Computed values

Within PBE+U, Rb2Mn6O7 in P42/mnm is found to have a formation energy of -1.85 eV per atom. Within PBEsol, Ge3Sb4 in P63/m is found to have an elastic stiffness coefficient c11 of 34.79 GPa, an elastic stiffness coefficient c12 of 18.60 GPa, an elastic stiffness coefficient c13 of 25.14 GPa, an elastic stiffness coefficient c33 of 59.89 GPa and an elastic stiffness coefficient c44 of -0.86 GPa. Within PBE, a sheet of GeS is found to have an ionization energy of 5.13 eV. PbFe2TiO6 in R3 was studied in PBEsol, where its maximum local spin moment equals 3.633 Bohr magnetons. Within PET-OMAD-S (machine-learned potential), Ba2ZnTeO6 in Fm-3m ((001)-plane biaxial strain: -1%) is found to have a lowest zone-center optical phonon frequency (negative if imaginary) of 56.79 cm-1. Within PBE0@PBE, a sheet of BiGaSeTe2 (constrained to the BiSbSeTe2 lattice) is found to have an ionization energy of 6.24 eV. Within vdW-DF-cx, GeSi2N4 in Pm is found to have a directionally averaged hole effective mass (harmonic mean) of 1.191 m₀. Within PBE, LiFe6SnGe3 in R3m is found to have a net magnetic moment μ of 1.07 μB per atom. SnC in R3m was studied in PET-MAD-S 1.6+D3(BJ) (machine-learned potential), where its mean atomic volume equals 15.9 Å3/atom. SnSi2Ge3 in I-4m2 (+3.6% shear strain between [100] and [001]) was studied in HSE06, where its calculated smallest valence-to-conduction band gap at the same k-point equals 0.695 eV. MnFeCo2Ni4 in Pmm2 (+2% [100] uniaxial strain, lateral dimensions fixed) was studied in r2SCAN, where its net magnetic moment μ equals 1.62 μB per atom. BiVSe4 in P2/m was studied in MACE-MPA-0 (machine-learned potential) (remark: doubtful: it includes the strain energy of another functional's geometry), where its formation energy equals -0.34 eV per atom. Within PBEsol, Ga2NP in P3m1 (at 5 GPa) is found to have a cell parameter a of 3.450 Å, a c lattice constant of 5.778 Å, a ρ of 5.143 g/cm3, an average distance from each atom to its closest neighbor of 2.040 Å, a shortest N nearest-neighbour distance of 1.936 Å and a distance from nitrogen to the furthest atom in its first coordination sphere of 2.060 Å. Within HSE06@PBE, Zn2ZrGeO6 in R3 is found to have a calculated VBM–CBM gap of 5.07 eV. wolframite-type ScNbO4 in P2/c was studied in PBE (remark: doubtful: it includes the strain energy of another functional's geometry), where its formation energy equals -3.06 eV per atom. Within PBE, a sheet of MoReS4 is found to have a vacuum work function of 4.48 eV.